First-principles data

Mg(SCN)2·4H2O (space group P21/c) by r2SCAN+rVV10 -> hole mass parallel to the c-axis 1.9 m_e, m$_h$* (∥ b) 6.3 m_e, effective mass of holes normal to the (100) plane 29 m_e
Gd2SnAt2 (space group P-3m1) by r2SCAN+rVV10 -> valence-band hole effective mass within the ab plane 0.69 m_e, hole mass parallel to the c-axis 8.4 m_e
MgCu$_2$O$_4$ (space group Cmcm) by r2SCAN -> m$_h$* (∥ b) 1.6 m_e, hole mass parallel to the c-axis 2.5 m_e, a-axis hole mass m$_h$,a 2.8 m_e
ordered Na$_{0.5}$Li$_{0.5}$Br (space group I$\bar{4}$2d) by r2SCAN+rVV10 -> valence-band hole effective mass within the ab plane 3.3 m_e, hole mass parallel to the c-axis 2.7 m_e
SrPdSe$_2$O$_6$ (space group C2/c) by r2SCAN -> effective hole mass 26° away from the [10$\bar{1}$] direction 1.3 m_e, effective mass of holes in the plane normal to that direction 2.8 m_e
CuGa2(SeO3)4 (space group P21/c) by r2SCAN+rVV10 -> hole mass parallel to the c-axis 22 m_e
Hg$_2$BrF$_2$ (space group P$\bar{1}$) by r2SCAN+rVV10 -> effective hole mass along a direction 6 degrees from the crystallographic b axis 1.0 m_e, effective mass of holes at 20° to the bc-plane normal 1.7 m_e, m$_h$ at 9° to the (001) plane normal 4.0 m_e
Ca2(O2)Br2 (space group C2/m) by r2SCAN+rVV10 -> effective mass of holes at 2° to the bc-plane normal 0.97 m_e, m$_h$* (∥ b) 2.9 m_e, hole band mass in a direction inclined at 2° to [001] 4.7 m_e
ScAcO$_2$Se (space group P4mm) by r2SCAN -> valence-band hole effective mass within the ab plane 0.79 m_e, hole mass parallel to the c-axis 4.7 m_e
BiK$_2$Rb$_4$Sb (space group P$\bar{6}$m2) by r2SCAN+rVV10 -> valence-band hole effective mass within the ab plane 2.6 m_e, hole mass parallel to the c-axis 6.0 m_e
NpSrK$_2$Cl$_8$ (space group P2/m) by r2SCAN+rVV10 -> m$_h$* (∥ b) 1.2 m_e, hole mass parallel to the c-axis 1.5 m_e, effective mass of holes normal to the (100) plane 3.3 m_e
Al$_2$O$_3$ (space group C2/m) by r2SCAN -> a-axis hole mass m$_h$,a 1.8 m_e, m$_h$* (∥ b) 5.8 m_e